[r2SCAN] AuCa (space group Pm-3m, no. 221): density = 8.40 g cm⁻³, signed distance to the hull of all other phases (positive above) = 38 meV per atom, atomization energy per atom = 3.57 eV per atom, density of states at the Fermi level = 0.66 per eV per atom
[r2SCAN] Zr3W2NiSi3 (space group Amm2): density = 8.95 g cm⁻³, signed distance to the hull of all other phases (positive above) = 56 meV per atom, atomization energy per atom = 6.45 eV per atom, density of states at the Fermi level = 0.33 per eV per atom
[optB86b-vdW] Te2Se (space group P3m1, no. 156): density = 6.32 g cm⁻³, signed distance to the hull of all other phases (positive above) = 34 meV per atom
[r²SCAN+rVV10] SrBaNI (space group P2/m, no. 10): density = 5.21 g cm⁻³, signed distance to the hull of all other phases (positive above) = 28 meV per atom, atomization energy per atom = 3.91 eV per atom
[r2SCAN] CaHfH4 (space group R-3m): density = 6.05 g cm⁻³, signed distance to the hull of all other phases (positive above) = 20 meV per atom, atomization energy per atom = 3.55 eV per atom, density of states at the Fermi level = 0.15 per eV per atom
[r²SCAN+rVV10] AuKS2 (space group P4/mbm, no. 127): density = 5.19 g cm⁻³, signed distance to the hull of all other phases (positive above) = -35 meV per atom, atomization energy per atom = 3.41 eV per atom
[r²SCAN+rVV10] ScTi2Nb3In2 (space group P4/mmm): density = 7.08 g cm⁻³, atomization energy per atom = 5.20 eV per atom, density of states at the Fermi level = 1.011 per eV per atom
[r²SCAN+rVV10] In2BaTe4 (space group P1, no. 1): density = 5.46 g cm⁻³, atomization energy per atom = 3.38 eV per atom